Computed values

With r2SCAN on HSE06 geometries, we obtain for a Ru dopant on a Ti site in tetragonal SrTiO3 (charge +1, spin 3/2, about C1 symmetry, nucleus: Ru with 6 O at 1.90 to 1.96 Å, part of the defect and with the most spin) (remark: not checked against measurements; some of the distortion may be the host's own) an e²Qq/h for ¹⁰¹Ru of -4.50 MHz.